Within r2SCAN, NaCeSe2 in R-3m is found to have an E_f of -1.98 eV/atom.
Within revTPSS, Co1 Ga12 Y4 in Im-3m, No. 229 is found to have an E_f of -0.65 eV/atom.
Ag1 In2 Na1 Se4 in I-4, No. 82 was studied in r2SCAN, where its E_f equals -0.76 eV/atom.
Within r2SCANh, Cs1 N2 W1 in Fd-3m, No. 227 is found to have an E_f of -0.55 eV/atom.
Within r2SCAN, Zr18Al18C29S in P31m (no spin) is found to have an E_f of -0.70 eV/atom.
Within PBEsol, Co1 Sc2 Si2 in C2/m, No. 12 is found to have an E_f of -0.91 eV/atom.
Within r2SCAN, As2 Mn1 Ru1 in Pmc2_1, No. 26 is found to have an E_f of -0.35 eV/atom.
Cd1 Ge1 O3 in C2/c, No. 15 was studied in HSE06, where its E_f equals -1.51 eV/atom.
Within r2SCAN, Ga11 Hf4 Zn1 in P4mm, No. 99 is found to have an E_f of -0.41 eV/atom.
Ba2 O8 Ti3 in C2/m, No. 12 was studied in r2SCAN, where its E_f equals -3.32 eV/atom.
Within r2SCAN, O1 Sc3 Zn1 in Cmcm, No. 63 is found to have an E_f of -1.49 eV/atom.
Experimentally, SrSiO3 (C2/c) has a formation enthalpy of -1633.9 kJ/mol, or -3.3868 eV/atom (298 K). alpha-SrSiO3 in C2/c, No. 15 was studied in r2SCANh, where its E_f equals -3.29 eV/atom.
Within r2SCAN, Ir6 Mg1 Si4 in P-6m2, No. 187 is found to have an E_f of -0.69 eV/atom.
Cd7 Hg8 Rh1 Se8 Te8 in P1, No. 1 was studied in r2SCAN+rVV10, where its E_f equals -0.33 eV/atom.
LaIn7Al24P32 in P-43m was studied in r2SCANh, where its E_f equals -0.67 eV/atom.
Li4 S8 Zr3 in R-3m, No. 166 was studied in r2SCAN, where its E_f equals -1.71 eV/atom.